formula	system	method	remark	result
amorphous InGaZnO4 with one O atom replaced by N	O site originally coordinated by two Ga (1.88, 1.96 Å), Zn (2.08 Å) and In (2.28 Å), EF at the CBM, referenced to ½N2 and ½O2	HSE06 (relaxed in HSE06)	a learned potential made the glass; not checked against measurements, and a related check on crystals missed; one site in one model	formation energy in charge state +1 5.25 eV; formation energy in charge state 0 4.86 eV; formation energy in charge state -1 3.72 eV
Al(C2H5)F adsorbed on the Al/Co-terminated CoAl(110) surface	-	optB88-vdW//rev-vdW-DF2	the same calculation in rev-vdW-DF2 missed its lab check	reaction energy to form it from solid aluminum and gaseous CH4, HF and H2 -1.84 eV
CH2/RuAl(100) (Al termination, CH3 precoverage 7.4 nm⁻²)	lateral cell area: 1.07 nm²	r2SCAN+rVV10//rev-vdW-DF2	the same calculation in rev-vdW-DF2 missed its lab check on clean surfaces	formation energy relative to CH4(g) and H2(g) 1.78 eV; coverage-induced change in adsorption energy from the clean surface (positive if weaker) 0.44 eV
Al(CH3)3F adsorbed on the Al/Rh-terminated RhAl(110) surface	-	r2SCAN+rVV10//rev-vdW-DF2	the same calculation in rev-vdW-DF2 missed its lab check; some starts fell apart, so it may be short-lived	reaction energy to form it from solid aluminum and gaseous CH4, HF and H2 -0.53 eV
Cl interstitial in amorphous In-Ga-O (In:Ga = 1:2)	EF = E_CBM, with respect to ½Cl2, site geometry at charge -1: chloride ion, d(Cl–Ga) = 2.47 Å, d(Cl–In) = 2.50 Å	HISS	a learned potential made the glass; not checked against measurements; one site in one model	formation energy in charge state -1 -0.92 eV
F interstitial in amorphous In-Ga-O (In:Ga = 2:1)	site of a threefold-coordinated fluoride anion at charge -1, F–In distances of 2.09, 2.40 and 2.41 Å, Fermi energy at the conduction band edge, with respect to ½F2	DD-PBE0	a learned potential made the glass; not checked against measurements; one site in one model; includes a lasting rearrangement of the glass	formation energy in charge state -1 -3.42 eV
CH3CHOH adsorbed on Rh(111) precovered with 9.9 CO per nm²	1.01 nm² cell	optB88-vdW//rev-vdW-DF2	the same calculation in rev-vdW-DF2 missed its lab check on clean surfaces; includes a transfer of charge that depends on the cell, and is probably overstated	energy of formation from CH4(g), H2O(g) and H2(g) 1.16 eV
interstitial O in amorphous Ga-Zn oxide (Ga:Zn = 1:1)	at a site where it rests at charge 0 as a peroxide ion, with O bonded to Zn at 2.10 Å, Ga at 2.25 Å, Ga at 2.27 Å, Zn at 2.34 Å, and O bonded to Zn at 1.98 Å, Zn at 2.06 Å, Zn at 2.06 Å, Fermi level at the conduction band minimum, against ½O2	HISS	a learned potential made the glass; not checked against measurements, and a related check on crystals missed; one site in one model	formation energy in charge state 0 1.33 eV; formation energy in charge state -2 -2.70 eV
adsorbed BO on the Al-terminated γ-TiAl(110) surface	-	optB88-vdW//rev-vdW-DF2	the same calculation in rev-vdW-DF2 missed its lab check	energy of formation from BH3(g), H2O(g) and H2(g) -2.20 eV
W((CH3)3CN)2 adsorbed on W(110)	-	r2SCAN+rVV10//rev-vdW-DF2	the same calculation in rev-vdW-DF2 missed its lab check	reaction energy to form it from solid tungsten and gaseous CH4, NH3 and H2 3.75 eV
Me-amd adsorbed on Al/Ni-terminated NiAl(110)	Me-amd: N,N'-dimethylacetamidinate	optB88-vdW//rev-vdW-DF2	the same calculation in rev-vdW-DF2 missed its lab check	energy of formation from CH4(g), NH3(g) and H2(g) 2.98 eV
adsorbed CH3C(N)CHO on Cu(111)	-	r2SCAN+rVV10//rev-vdW-DF2	the same calculation in rev-vdW-DF2 missed its lab check	formation energy referenced to gas-phase CH4, NH3, H2O and H2 4.43 eV
F on O's site in amorphous In-Ga-Zn oxide (In:Ga:Zn = 1:3:6)	mean over sites, Fermi level at the conduction band minimum, against ½F2 and ½O2	HSE06 (relaxed in HSE06)	a learned potential made the glass; not checked against measurements; some of its traps are shallow in r2SCAN, and may ionise in a larger cell	formation energy in charge state -1 0.45 eV
MoO(H2O)(NH) adsorbed on Mo/N-terminated β-Mo2N(001)	-	RPBE//rev-vdW-DF2	the same calculation in rev-vdW-DF2 missed its lab check	reaction energy to form it from solid molybdenum and gaseous NH3, H2O and H2 -1.04 eV
CHC(C)O adsorbed on Ru(10-15)	-	r2SCAN+rVV10//rev-vdW-DF2	the same calculation in rev-vdW-DF2 missed its lab check	energy of formation from CH4(g), H2O(g) and H2(g) 3.35 eV
Al(CH3CH(CH2)CH3)2Cp adsorbed on Al-terminated Al3Ta(110)	-	r2SCAN+rVV10//rev-vdW-DF2	the same calculation in rev-vdW-DF2 missed its lab check; some starts fell apart, so it may be short-lived	formation energy E_f with respect to Al(CH3CH(CH2)CH3)2Cp(g) -1.14 eV; formation energy, ΔE_form, using solid Al, CH4 gas and H2 gas as references 11.12 eV
a-InGaZnO (In:Ga:Zn = 2:1:2) with one O atom replaced by N	n-type limit (EF at the CBM), chemical potentials set by ½N2 and ½O2, original first shell of the O site: Zn at 1.96 Å, In at 2.10, 2.18 and 2.33 Å	HSE06 (relaxed in HSE06)	a learned potential made the glass; not checked against measurements, and a related check on crystals missed; one site in one model; may include the glass's own relaxation	formation energy in charge state 0 4.74 eV; formation energy in charge state -1 4.19 eV
SiH3 adsorption on Si-terminated MnP-type RhSi(011), axes ordered b < a < c	-	rev-vdW-DF2	this method missed its lab check; some starts fell apart, so it may be short-lived	formation energy relative to SiH4(g) and H2(g) -1.14 eV
F interstitial in amorphous In-Ga-Zn-O (In:Ga:Zn = 5:1:3)	fluoride site at q = -1, bond lengths F–In 2.14 Å and F–Zn 2.21 Å, EF at the CBM, referenced to ½F2	HSE06 (relaxed in HSE06)	a learned potential made the glass; not checked against measurements; one site in one model	formation energy in charge state -1 -2.80 eV
a-InGaZnO (In:Ga:Zn = 2:3:1) with one O atom replaced by Cl	mean over sites, Fermi level at the conduction band minimum, against ½Cl2 and ½O2	DD-PBE0	a learned potential made the glass; not checked against measurements; some of its traps are shallow in r2SCAN, and may ionise in a larger cell	formation energy in charge state -1 2.80 eV
Cp adsorbed on Si-terminated tetragonal MoSi2(112)	-	r2SCAN+rVV10//rev-vdW-DF2	the same calculation in rev-vdW-DF2 missed its lab check; the surface itself rearranges	formation energy relative to CH4(g) and H2(g) 5.64 eV
CH2CH on O-precovered Mo(110) (8.0 O/nm²)	lateral cell area: 1.12 nm²	rev-vdW-DF2	this method missed its lab check on clean surfaces; the layer rearranges into a higher form than its reference, and a lower one may exist	formation energy relative to CH4(g) and H2(g) 1.63 eV
OH adsorbed on the Co/Si-terminated CoSi2(110) surface	-	optB88-vdW//rev-vdW-DF2	the same calculation in rev-vdW-DF2 missed its lab check	formation energy relative to H2O(g) and H2(g) -1.07 eV
silicon vacancy close to the Si(001)/Si4O5N2 interface	4-fold Si-coordinated site in Si, 3.3 Å away from interface 2, EF = EV(Si), μ from elemental Si	DFT (r2SCAN)	one site in one model; includes a wider rearrangement of the stack; not checked against measurements	defect formation energy in charge state -2 4.52 eV